Compound & Space group & Functional & Remark & Result \\
\hline
La$_4$PS$_3$ & Pm-3m & r2SCAN+rVV10 & - & absorption cross section per unit volume of a small sphere in water from 400 to 700 nm 19 μm²/μm³; absorption cross section per unit volume of a small sphere in water from 700 to 1350 nm 30 μm²/μm³ \\
β-Ta$_2$N & - & r²SCAN & - & real permittivity ε′ at 633 nm 6.8; imaginary permittivity ε″ at 633 nm 24 \\
Rb$_3$Cu$_2$PuCl$_9$ & C2/m & r2SCAN+rVV10 & - & enthalpy of formation -1.85 eV per atom \\
Sc$_2$Rh$_3$Sn & P-3m1 & r²SCAN & - & Sc 3d partial density of states at the Fermi level per eV per Sc atom 0.36; Rh 4d partial density of states at the Fermi level per eV per Rh atom 0.82; Sn 5s partial density of states at the Fermi level per eV per Sn atom 0.024; Sn 5p partial density of states at the Fermi level per eV per Sn atom 0.56 \\
Nb$_6$NiRu & Pm-3 & r²SCAN & - & net magnetic moment μ 0.04 μB/atom \\
HfTiTaPd & P4mm & r²SCAN & - & calculated band gap with SOC 0.00 eV \\
Pt$_6$AuGa & P4/mmm & r²SCAN & - & shortest Pt–Ga bond length 2.73 Å; nearest-neighbour Pt–Pt distance 2.73 Å; shortest Pt–Au bond length 2.79 Å \\
HfZrNi$_4$Al$_2$ & P-6m2 & r²SCAN & - & plasma energy 4.38 eV; root-mean-square Fermi velocity 3.91 ×10⁵ m/s; ρ$_{0λ}$ product 10.8 ×10⁻¹⁶ Ω m²; plasma frequency along the direction where it is lowest 3.74 eV; plasma frequency along the direction where it is highest 4.66 eV; ρλ product along the best axis 9.52 ×10⁻¹⁶ Ω m² \\
Ca2AgWO6 & P21/c & r2SCAN shifted to the HSE06 gap & - & principal refractive index at 589 nm (axis inclined 12° to c) 2.05; index of refraction for b-polarized light (589 nm) 2.24; refractive index at 589 nm for light polarized at 47° to a 2.28 \\
VOF$_3$ & P2$_1$/c & r2SCAN+rVV10 & - & elastic constant C$_{46}$ 1.0 GPa \\
Sc$_3$CoGa$_3$Si$_2$ & P-62m & r²SCAN & - & reflectance dip wavelength 540 nm; dip reflectivity R$_{dip}$ 48 % \\
CaPd$_2$SnSb & P4/nmm & r²SCAN & - & interband contribution to ε$_2$ at 0.5 eV 40; interband contribution to ε$_2$ at 0.75 eV 37; interband contribution to ε$_2$ at 1 eV 22; interband contribution to ε$_2$ at 1.25 eV 19; interband contribution to ε$_2$ at 1.5 eV 16; interband contribution to ε$_2$ at 2 eV 8.0 \\
Li2CeThTe4 & P2/m & r2SCAN+rVV10 & - & DOS at the Fermi level 0.55 per eV per atom \\
NaLiMgSi & F-43m & r²SCAN & - & E(VB) − E(VB−1) 0.00 eV \\
V2BC & Cmcm & r²SCAN & - & enthalpy of formation -0.72 eV per atom \\
Na3CuTi2S6 & C2/m & r²SCAN & - & mean atomic volume 18.3 A^3/atom \\
YAu2Sb & R3m & r²SCAN & - & enthalpy of formation -0.69 eV per atom \\
SrLa2Fe2O7 & I4mm & r2SCAN+U & - & shortest Fe–O bond length 1.95 Å; shortest La–O bond length 2.35 Å; shortest Sr–O bond length 2.41 Å \\
Sr$_6$ScAl(BO$_3$)$_6$ & R-3 & r2SCAN shifted to the HSE06 gap & - & ordinary-ray index of refraction at a wavelength of 589 nm 1.72; c-axis refractive index at 589 nm 1.73 \\
YbNiO$_3$ & P2$_1$/c & r2SCAN+U & - & density-of-states mass of conduction electrons 4.2 m0; electron effective density of states (Nc) at 300 K 2.2e+20 cm⁻³; separation between the lowest conduction band and the next one of the same spin 0.00 eV; exchange splitting between the conduction band minima of the two spin channels 1.53 eV; hole effective mass m$_p$* 1.0 m0; valence-band density-of-states effective mass 1.6 m0 \\
RhCu$_3$Al$_6$ & Pnnm & r²SCAN & - & absorption cross section per unit volume of a small sphere in water from 400 to 700 nm 13 μm²/μm³; absorption cross section per unit volume of a small sphere in water from 700 to 1350 nm 5.6 μm²/μm³ \\
Ba$_2$TeSe$_3$ & Immm & r2SCAN+rVV10 & metallic, and in good metals electrons carry most of the heat & B/G 2.20; P-wave velocity V$_P$ 3.49 km/s; transverse sound velocity 1.86 km/s; average sound velocity 2.08 km/s; Debye temperature (Θ$_D$) 192 K; theoretical minimum κ$_L$ 0.39 W m-1 K-1 \\
CdFe$_2$I$_2$Br$_6$ & P-3 & r2SCAN+U+rVV10 & - & mean local plus induced spin moment per Fe atom 5 Bohr magnetons \\
Sr$_3$(PO$_4$)$_2$ & P2$_1$/c & r²SCAN & - & effective hole mass along a direction 6° from the a axis 6.5 m0; valence-band hole effective mass at an angle of 6° to the reciprocal axis c* 21 m0; m$_h$* (∥ b) 31 m0 \\